Computed values

FeNi$_{5}$Pd$_{12}$ (space group No. 65)
functional: r2SCAN meta-GGA
mean Bader atomic volume of iron: 10.1 Å3
mean Bader atomic volume of nickel: 10.7 Å3
mean Bader atomic volume of palladium: 15.3 Å3

YTa$_{2}$CrC$_{4}$ (space group No. 63)
functional: r2SCAN meta-GGA
mean Bader atomic volume of yttrium: 13.3 Å3
mean Bader atomic volume of tantalum: 11.4 Å3
mean Bader atomic volume of chromium: 8.2 Å3
mean Bader atomic volume of carbon: 13.2 Å3

C$_{20}$H$_{28}$N$_{6}$O$_{6}$S$_{2}$ (space group No. 2)
functional: r²SCAN+rVV10
mean Bader atomic volume of carbon: 10.1 Å3
mean Bader atomic volume of hydrogen: 5.1 Å3
mean Bader atomic volume of oxygen: 16.8 Å3
mean Bader atomic volume of nitrogen: 17.3 Å3
mean Bader atomic volume of sulfur: 5.1 Å3

Na$_{3}$Nd(BO$_{3}$)$_{2}$ (space group No. 14)
functional: r2SCAN meta-GGA
mean Bader atomic volume of sodium: 8.6 Å3
mean Bader atomic volume of neodymium: 16.0 Å3
mean Bader atomic volume of boron: 1.8 Å3
mean Bader atomic volume of oxygen: 16.9 Å3

TlCdScTe3 (space group P21/m)
functional: r²SCAN+rVV10
mean Bader atomic volume of thallium: 31.9 Å3
mean Bader atomic volume of cadmium: 20.8 Å3
mean Bader atomic volume of scandium: 12.2 Å3
mean Bader atomic volume of tellurium: 42.1 Å3

Ta$_{4}$Ni$_{2}$N (space group No. 227)
functional: r2SCAN meta-GGA
mean Bader atomic volume of tantalum: 14.8 Å3
mean Bader atomic volume of nickel: 13.6 Å3
mean Bader atomic volume of nitrogen: 9.8 Å3

Na$_{2}$Ti$_{2}$Sb$_{2}$O (space group No. 139)
functional: r2SCAN meta-GGA
mean Bader atomic volume of sodium: 9.8 Å3
mean Bader atomic volume of titanium: 11.0 Å3
mean Bader atomic volume of antimony: 44.3 Å3
mean Bader atomic volume of oxygen: 13.1 Å3

BaCoZnP (space group P4/nmm)
functional: r²SCAN+rVV10
mean Bader atomic volume of barium: 27.8 Å3
mean Bader atomic volume of cobalt: 11.6 Å3
mean Bader atomic volume of zinc: 25.8 Å3
mean Bader atomic volume of phosphorus: 20.6 Å3

Li$_{6}$CoBr$_{6}$Cl$_{2}$ (space group No. 166)
functional: r²SCAN+U
mean Bader atomic volume of lithium: 3.8 Å3
mean Bader atomic volume of cobalt: 11.5 Å3
mean Bader atomic volume of bromine: 35.1 Å3
mean Bader atomic volume of chlorine: 32.6 Å3

Ti2V5Mo4 (space group C2/m)
functional: r2SCAN meta-GGA
mean Bader atomic volume of titanium: 10.6 Å3
mean Bader atomic volume of vanadium: 12.3 Å3
mean Bader atomic volume of molybdenum: 19.5 Å3

CsKGa2Br8 (space group R-3)
functional: r²SCAN+rVV10
mean Bader atomic volume of cesium: 39.3 Å3
mean Bader atomic volume of potassium: 22.6 Å3
mean Bader atomic volume of gallium: 12.7 Å3
mean Bader atomic volume of bromine: 41.3 Å3

Ba$_{3}$InSb$_{3}$ (space group No. 62)
functional: r²SCAN+rVV10
mean Bader atomic volume of barium: 30.7 Å3
mean Bader atomic volume of indium: 27.1 Å3
mean Bader atomic volume of antimony: 51.3 Å3

ZrCoRuAl (space group No. 216)
functional: r2SCAN meta-GGA
mean Bader atomic volume of zirconium: 12.2 Å3
mean Bader atomic volume of cobalt: 15.9 Å3
mean Bader atomic volume of ruthenium: 22.4 Å3
mean Bader atomic volume of aluminum: 7.7 Å3

La$_{2}$Pd$_{4}$AgSb$_{3}$ (space group No. 115)
functional: r2SCAN meta-GGA
mean Bader atomic volume of lanthanum: 23.3 Å3
mean Bader atomic volume of palladium: 21.0 Å3
mean Bader atomic volume of silver: 19.7 Å3
mean Bader atomic volume of antimony: 24.4 Å3

Ba2HfO4 (space group I4/mmm)
functional: r2SCAN meta-GGA
mean Bader atomic volume of barium: 24.0 Å3
mean Bader atomic volume of hafnium: 9.7 Å3
mean Bader atomic volume of oxygen: 14.8 Å3

TmFe4Ge2 (space group Pnnm)
functional: r2SCAN meta-GGA
mean Bader atomic volume of thulium: 15.0 Å3
mean Bader atomic volume of iron: 12.9 Å3
mean Bader atomic volume of germanium: 18.4 Å3

Li$_{2}$Mg$_{3}$Si$_{2}$ (space group No. 160)
functional: r2SCAN meta-GGA
mean Bader atomic volume of lithium: 3.8 Å3
mean Bader atomic volume of magnesium: 7.2 Å3
mean Bader atomic volume of silicon: 49.3 Å3

Mn5Si3-type Y$_{5}$Si$_{3}$
functional: r2SCAN meta-GGA
mean Bader atomic volume of yttrium: 18.2 Å3
mean Bader atomic volume of silicon: 34.3 Å3

Hf$_{2}$Ta$_{3}$Ge$_{4}$ (space group No. 14)
functional: r2SCAN meta-GGA
mean Bader atomic volume of hafnium: 14.9 Å3
mean Bader atomic volume of tantalum: 15.7 Å3
mean Bader atomic volume of germanium: 19.4 Å3

U$_{4}$C$_{2}$N (space group No. 166)
functional: r2SCAN meta-GGA
mean Bader atomic volume of uranium: 17.9 Å3
mean Bader atomic volume of carbon: 13.0 Å3
mean Bader atomic volume of nitrogen: 12.0 Å3

Zr$_{2}$ZnAl$_{3}$ (space group No. 166)
functional: r2SCAN meta-GGA
mean Bader atomic volume of zirconium: 17.2 Å3
mean Bader atomic volume of zinc: 20.1 Å3
mean Bader atomic volume of aluminum: 16.4 Å3

HfPd3Au2 (space group Cmmm)
functional: r2SCAN meta-GGA
mean Bader atomic volume of hafnium: 12.2 Å3
mean Bader atomic volume of palladium: 16.3 Å3
mean Bader atomic volume of gold: 18.6 Å3

BiSc$_{3}$N$_{2}$ (space group No. 194)
functional: r2SCAN meta-GGA
mean Bader atomic volume of bismuth: 31.3 Å3
mean Bader atomic volume of scandium: 10.3 Å3
mean Bader atomic volume of nitrogen: 15.3 Å3

C$_{15}$H$_{8}$OCl$_{4}$ (space group No. 1)
functional: r²SCAN+rVV10
mean Bader atomic volume of carbon: 9.9 Å3
mean Bader atomic volume of hydrogen: 6.3 Å3
mean Bader atomic volume of oxygen: 17.9 Å3
mean Bader atomic volume of chlorine: 28.7 Å3